Calculated properties

r²SCAN gives WC (P-6m2) (WC-type structure, in compression along [2-1-10], other stresses relaxed) (remark: the structure may change to another form before the highest stress; past the first instability in r2SCAN) a minimum W–C distance at maximum stress among atoms that are neighbors in the unstrained crystal of 2.27 angstrom and a longest W-C distance at maximum stress among pairs that are neighbours in the undeformed lattice of 2.30 angstrom.